{"compound": "o-phase Hf0.5Zr0.5O2 with W(001) top and bottom electrodes", "system": "model's only Hf atom bonded to four O and one W in the orthorhombic Hf0.5Zr0.5O2 in a stack", "method": "PBEsol on r2SCAN geometries", "remark": "atoms' shifts narrowly missed their lab check; one small model of the interface; the shift's zero is unsure by a few tenths of an eV; the frozen core made Hf's shifts 21% too large in test molecules", "initial-state Hf 4f binding-energy shift (relative to the mean line 3 to 5.5 Å from the metal in the orthorhombic Hf0.5Zr0.5O2) [eV]": -0.25}